Computed values

| Crystal | Case | Theory | Remark | Result |
|---|---|---|---|---|
| hydroxylated (-111) face of monoclinic-phase HfO2 with singly coordinated OH at 2.3 nm⁻² and bridging OH at 2.3 nm⁻² | band of the bend of OH bonded to two Hf (the lower in wavenumber of 2 such; one mode per cell) at the reacting site before the step O-H* + AlEt3 → O-AlEt2* + C2H6, 1.3 nm² supercell | rev-vdW-DF2 | not checked against measurements | integrated IR absorption intensity per cell, polarised along the surface normal 30 km/mol |
| a-InGaZnO4 with 6.9 surface OH sites per nm² | band of the Ga-O stretch of O bonded to Ga and Si (one mode per cell) at the reacting site after the step O-SiH3* + H2O → O-SiH2(OH)* + H2 (earlier: SiH3(NiPr2) binds at O-H and loses NiPr2 as HNiPr2), 1.2 nm² supercell | GGA-PBEsol | not checked against measurements; one small patch, and a learned potential made the glass; the product may have lower forms | integrated IR absorption intensity per cell, polarised along the surface normal 1.3 km/mol |
| (0001) face of beta-Si3N4 carrying 6.0 NH2 sites and 6.0 NH sites per nm² | band of the antisymmetric Si-N stretch of NH bonded to two Si (one mode per cell) at the reacting site after the step Ru(dmbd)(CO)3 → Ru(dmbd)(CO)2* + CO (dmbd = 2,3-dimethylbutadiene), 1.5 nm² supercell | r²SCAN+rVV10 | not checked against measurements; the product may have lower forms | integrated IR absorption intensity per cell, polarised along the surface normal 0.1 km/mol |
| a-SiO2 with 4.1 surface OH sites per nm² | band of the O-H stretch of hydrogen-bonded OH bonded to Si (one mode per cell) at the reacting site before the step O-H* + O-HfBr3* → (O)2HfBr2* + HBr (earlier: HfBr4 binds at O-H and loses Br as HBr), 1.5 nm² supercell | GGA-PBEsol | not checked against measurements; one small patch, and a learned potential made the glass; rough, from few k-points | per-cell infrared absorption intensity summed over x and y in the surface plane 910 km/mol |